When In4GaAs4N (space group I4/m, No. 87) is calculated with r2SCAN (remark: doubtful: the cell and its end members may not have kept one structure), the alloy formation enthalpy from the I4/m parent compounds In4GaN5 and In4GaAs5 is 102.2 meV atom⁻¹.